When the N$_{Si}$–V$_{Si}$ complex in diamond cubic silicon (charge 0, Cs symmetry) is calculated with PBEsol at r²SCAN's lattice, the ⟨d(N–Si)⟩ (defect N, 3 neighbors, 64-site cell, 1 k-point) is 1.839 angstrom.